Calculated properties

| Formula | Space group | System | Functional | Remark | Result | measured |
|---|---|---|---|---|---|---|
| ZrNbW2N4 | P-6m2 | - | HSE06 | doubtful: it includes the strain energy of another functional's geometry | energy of formation -0.71 eV per atom | - |
| ScBi2SbTe6 | No. 6 | 2D sheet, 1-layer | LDA | doubtful | ionization potential 5.56 eV | - |
| HfTaSi2C4 | No. 156 | - | PET-OMat-S (machine-learned potential) | - | shear modulus (Hill average) 66.10 GPa; Young's modulus (Hill average) 176.5 GPa; elastic constant C11 311.8 GPa; elastic constant C12 100.6 GPa; elastic constant C13 106.5 GPa; elastic constant C33 360.2 GPa | - |
| Sr2V2O7 | - | (110) film, about 12 Å thick (on the ordered crystal's own axes), with S for the outermost O | HSE06 | - | ionization potential 7.14 eV | - |
| Be2Zn2CdSSe4 | No. 44 | - | r2SCAN | - | mean electron mass 0.19 electron masses | - |
| Sr2Pt2Al3 | C2/m | (001) surface, 19.4 Å film | HSE06 | doubtful: it includes the strain energy of another functional's geometry | surface energy 1.03 J/m² | - |
| GaAl2PAs2 | No. 71 | (001) slab, 11.3-Å-thick slab | HSE06 | doubtful | work function 4.64 eV | - |
| Zn2AlNO2 | No. 36 | (100) slab, 14.2-Å-thick slab | PBEsol+D3(BJ) | - | ionization potential 5.66 eV | - |
| Zr-Ti-Zn compound ZrTiZn4 | No. 216 | Ni-for-Zn substitution, 1 in every 16 substituted | r2SCAN | - | lattice constant a 7.194 Å; mean distance from the doped site to its 6 nearest neighbours 2.503 Å; change in volume per atom -1.093 % | - |
| Ti-Zn-Al compound Ti2ZnAl3 | No. 194 | (10-10) slab, 4.4-Å-thick slab | HSE06 | doubtful: it includes the strain energy of another functional's geometry | surface energy 1.72 J/m² | - |
| Mg-Bi compound Mg5Bi | No. 155 | - | r2SCAN+D3(BJ)-ATM | - | density of states within about 0.2 eV of the Fermi level 0.454 states/eV per atom | - |
| Ba4Ga | I4/m | neutral Ba vacancy, 25-atom cell | r2SCAN | - | density of states within about 0.4 eV of the Fermi level 1.020 states/eV per atom | - |
| Mg-Fe-Sn compound MgFe4Sn6 | No. 121 | (100) slab, 9.8-Å-thick slab | r2SCAN | - | mean distance to the nearest neighbour 2.571 Å; distance between the film's outermost nuclei 9.066 Å; shortest distance between two atoms 2.293 Å | - |
| Cr-Ni compound CrNi7 | No. 225 | Ag-for-Ni substitution (next to 12 Ni), 1 in every 28 substituted | r2SCAN | - | density of states within about 0.4 eV of the Fermi level 1.181 states/eV per atom; spin polarisation near the Fermi level -25.86 %; net spin moment of the cell 27.61 μB; largest spin moment on one atom 2.792 μB | - |
| Sn5Ge10Si | No. 156 | neutral Ge vacancy (site 8 of 10), 48-atom cell, chemical potentials of the pure elements | PBEsol | - | defect formation energy 1.15 eV | - |
| Sc-Cu-Ga compound Sc2CuGa2 | No. 127 | - | BEEF-vdW | - | density of states within about 0.4 eV of the Fermi level 0.667 states/eV per atom | - |
| Au3Ag | Cmmm | - | SCAN+rVV10 | doubtful | density of states within about 0.4 eV of the Fermi level 0.263 states/eV per atom | - |
| titanium cobalt palladium arsenide Ti3Co2Pd2As4 | No. 6 | Ir-for-Pd substitution (10-fold site), 1 in every 6 substituted | HSE06 | - | density of states within about 0.4 eV of the Fermi level 0.348 states/eV per atom | - |
| zirconium gallium nitride Zr3GaN2 | No. 194 | Pb-for-Ga substitution, 1 in every 6 substituted | r2SCAN | - | substitution energy 0.49 eV | - |
| Ga4As3Sb | Cm | Bi substituting for Sb (site 2 of 2), 1 in 6 | HSE06 | - | calculated gap between filled and empty levels 0.046 eV; calculated widest gap near the Fermi level 0.243 eV | GaAs0.75Sb0.25 (alloy, F-43m): band gap = 1.08 eV (film, 300 K, photoemission) |
| Na2AgAsS4 | No. 82 | (100) slab, 10.5-Å-thick slab | PBEsol | - | ionization potential 5.55 eV | - |
| Sr-Ir-Rh-Ga compound SrIrRh2Ga4 | No. 166 | Ba-for-Sr substitution, 1 in every 4 substituted | HSE06 | - | density of states within about 0.4 eV of the Fermi level 0.306 states/eV per atom | - |
| Ti3Pd3Ge2Si | No. 189 | (10-10) slab, 22.6-Å-thick slab | r2SCAN+D3(BJ)+SOC | - | work function 3.70 eV | - |
| Rh-Ag-Zn compound RhAg3Zn4 | No. 123 | (110) slab, 10.8-Å-thick slab | PET-MAD-S 1.6 (machine-learned potential) | - | surface energy 1.18 J/m² | - |